Crystal	System	Theory	⁶⁹Ga quadrupole coupling constant [MHz]	Integrated spin magnetization in the atom's Voronoi volume [electrons]
gallium mononitride	Mn at the Ga position next to B at the Ga position (MnGa–BGa), charge -1, spin 5/2, about C1 symmetry, nucleus: Ga with 4 N at 1.91 to 1.96 Å, 3.2 Å from the atom with the most spin	r2SCAN on HSE06 geometries	-8.75	0.007